TaWC (space group C2/m) was studied in MACE-MPA-0 (machine-learned potential), where its volume equals 13 Å³/atom.
FeSe (iron monoselenide) (space group R-3m) (using the MnSe cell parameters) was studied in GGA-PBEsol, where its density of states within about 0.4 eV of the Fermi level equals 1.410 states/eV per atom and its largest spin moment on one atom equals 3.144 μB.